DFT results

| Compound | Symmetry | Case | Functional | Remark | Result |
|---|---|---|---|---|---|
| strontium bismuth oxide (Sr3BiO6) | #148 | uniaxial [0001] strain of +1%, laterally clamped | r²SCAN | - | strain energy 0.403 meV per atom; uniaxial stress σ (positive in tension) 1.082 GPa |
| manganese hydride (MnH2) | #139 | P = 5 GPa | HSE | not the ground state | average DOS within approximately ±0.4 eV of the Fermi level 0.201 states/eV per atom; largest local spin magnetic moment μ_spin 3.032 μ_B |